Computed values

According to RPBE, rhombohedral In2AlGaS6 (space group R3, no. 146) (remark: doubtful: it includes the strain energy of another functional's geometry) has a mixing energy relative to InGaS3 and InAlS3 in the R32 structure of -0.404 meV atom⁻¹.